the rutile phase of TiO₂ (P21/c phase, (101) film, biaxial strain of +0.5%) was studied in LDA (remark: not checked against measurements), where its energy cost of straining the stress-free cell equals 2.0 meV per formula unit and its average biaxial stress (+ tensile, − compressive) equals 2.0 GPa.